Calculated properties

Q: What does HSE06 give for Pt4NiCu5 (C2/m)?
A: The magnetization M is 0.17 μB/atom.

Task: estimate the LDA result for HfNbCSn (11-20) (P6_3mc) (8.1 Å slab).
Answer: WF 3.71 eV

Task: estimate the r2SCAN result for Nb at the Sc position (Nb_Sc) in ScZr3Ru4 (R-3m) (site fraction 1/4).
Answer: cell parameter a 4.585 Å, c 22.47 Å, average nearest-neighbor distance at the 8-coordinate dopant site 2.760 Å and relative variation of the volume per atom -0.163 %

Q: What does PBEsol give for K3RbCdP2 (R3m)?
A: The hole conductivity effective mass (directional harmonic mean) is 2.113 m_e, the GH is 8.08 GPa, the E_VRH is 20.96 GPa, the highest Γ-point phonon frequency of the simulation cell is 344.3 cm^-1, the excess enthalpy over a mechanical mixture of R-3m Rb4CdP2 and R-3m K4CdP2 is 2.124 meV/atom and the VRH Poisson's ratio is 0.297.